First-principles data

## Er2 Se4 Sr1 in Pnma
r2SCAN+rVV10 results
remark: 4f levels left out
gap slope with pressure: -54.8 meV/GPa
calculated gap slope with log volume: 3.27 eV
calculated least direct gap slope with log volume: 3.27 eV
hydrostatic bulk modulus: 59.6 GPa

## Ag1 B1 Hg2 S4 in Pmn2$_1$
r2SCAN results
gap slope with pressure: 48.8 meV/GPa
calculated gap slope with log volume: -3.27 eV
calculated least direct gap slope with log volume: -3.22 eV
hydrostatic bulk modulus: 67.0 GPa

## Ba2Sr(PO4)2 in R-3m
r2SCAN results
gap slope with pressure: 48.0 meV/GPa
calculated gap slope with log volume: -4.00 eV
calculated least direct gap slope with log volume: -4.14 eV
hydrostatic bulk modulus: 83.3 GPa

## Cd1 Hg1 Te2 in Pmn2$_1$
r2SCAN+rVV10 results
gap slope with pressure: 63.3 meV/GPa
calculated gap slope with log volume: -2.70 eV
calculated least direct gap slope with log volume: -2.70 eV
hydrostatic bulk modulus: 42.6 GPa

## S2 Tl1 Yb1 in R$\bar{3}$m
r2SCAN results
gap slope with pressure: -14.8 meV/GPa
calculated gap slope with log volume: 0.71 eV
calculated least direct gap slope with log volume: 0.17 eV
log moment slope with log volume: 0.29
hydrostatic bulk modulus: 48.1 GPa

## VSbO$_4$ (vanadium antimonate) in P2$_1$/c
r2SCAN results
gap slope with pressure: -2.3 meV/GPa
calculated gap slope with log volume: 0.50 eV
calculated least direct gap slope with log volume: 0.07 eV
log moment slope with log volume: 0.18
hydrostatic bulk modulus: 216 GPa

## tetragonal yttrium niobate in I4$_1$/a
r2SCAN results
gap slope with pressure: -0.1 meV/GPa
calculated gap slope with log volume: 0.02 eV
calculated least direct gap slope with log volume: -0.80 eV
hydrostatic bulk modulus: 139 GPa

## GaSbTe3 in P21/m
r2SCAN+rVV10 results
gap slope with pressure: -162 meV/GPa
calculated gap slope with log volume: 3.05 eV
calculated least direct gap slope with log volume: 3.28 eV
hydrostatic bulk modulus: 18.8 GPa

## Co6 O11 Sr1 in P6$_3$/mmc
r2SCAN+U results
gap slope with pressure: -21.1 meV/GPa
calculated gap slope with log volume: 4.08 eV
calculated least direct gap slope with log volume: 4.54 eV
log moment slope with log volume: 1.53
hydrostatic bulk modulus: 194 GPa

## Cs1 S2 Sm1 in P6$_3$/mmc
r2SCAN+rVV10 results
remark: 4f levels left out
gap slope with pressure: -36.6 meV/GPa
calculated gap slope with log volume: 1.67 eV
calculated least direct gap slope with log volume: 2.24 eV
hydrostatic bulk modulus: 45.5 GPa

## F6 Sn2 V1 in C2/c
r2SCAN+U results
gap slope with pressure: 197 meV/GPa
calculated gap slope with log volume: -3.21 eV
calculated least direct gap slope with log volume: -3.22 eV
log moment slope with log volume: 0.01
hydrostatic bulk modulus: 16.3 GPa

## C$_{12}$H$_{24}$N$_2$O$_6$S$_2$V in P1
r2SCAN+rVV10 results
gap slope with pressure: -48.1 meV/GPa
calculated gap slope with log volume: 0.63 eV
calculated least direct gap slope with log volume: 0.59 eV
hydrostatic bulk modulus: 13.1 GPa